r²SCAN+rVV10 run on ORh2S2 (C2/c, No. 15) finished: formation energy from the elements = -0.69 eV atom⁻¹
r²SCAN+rVV10 run on S5Sb2Si (P-1, No. 2) finished: formation energy from the elements = -0.45 eV atom⁻¹
r2SCAN run on Co4Cr2P3 (Pm, No. 6) finished: formation energy from the elements = -0.51 eV atom⁻¹
r2SCAN run on Hg2Li2O4 (P-1, No. 2) finished: formation energy from the elements = -0.90 eV atom⁻¹
HSE06+D3 run on BiCo2GaO5 (Cmcm, No. 63) finished: formation energy from the elements = -1.47 eV atom⁻¹
r2SCAN run on AlGe4 (P-1, No. 2) finished: formation energy from the elements = 0.06 eV atom⁻¹
r2SCAN run on BaCuTe3Ti (Cmcm, No. 63) finished: formation energy from the elements = -1.06 eV atom⁻¹
r²SCAN+rVV10 run on NbS5Y2 (Pnma, No. 62), spin polarisation off finished: formation energy from the elements = -1.90 eV atom⁻¹